Calculated properties

At the r2SCAN meta-GGA level, Mo2NiP (I-42m) shows an elastic shear modulus of 50 GPa and a modulus of elasticity in tension of 141 GPa.
According to r2SCAN meta-GGA, GaAlTe2 (P-6m2) has an elastic shear modulus of 12 GPa and a modulus of elasticity in tension of 29 GPa.
At the r²SCAN+rVV10 level, Au₃Nb₂ (I4/mmm) shows an elastic shear modulus of 62 GPa and a modulus of elasticity in tension of 167 GPa.
At the r2SCAN meta-GGA level, Ag₃Ca₂Ga (Cm) shows an elastic shear modulus of 18 GPa and a modulus of elasticity in tension of 49 GPa.
At the r2SCAN meta-GGA level, Ni₇Ti₃ (C2/m) shows an elastic shear modulus of 88 GPa and a modulus of elasticity in tension of 230 GPa.
According to r²SCAN+rVV10, Ba₄P₃ (Pbam) has an elastic shear modulus of 18 GPa and a modulus of elasticity in tension of 45 GPa.
According to r2SCAN meta-GGA, SrTi2O5 (Cmcm) has an elastic shear modulus of 56 GPa and a modulus of elasticity in tension of 148 GPa.
According to r2SCAN meta-GGA, Ag₄Al₄Sr₃ (Immm) has an elastic shear modulus of 20 GPa and a modulus of elasticity in tension of 53 GPa.